BaSrTiSnO6 in F-43m | r2SCAN (remark: doubtful: the cell and its end members may not have kept one structure) | enthalpy of mixing ΔH_mix from the Fm-3m end members Ba2TiSnO6 and Sr2TiSnO6: 5.412 meV/atom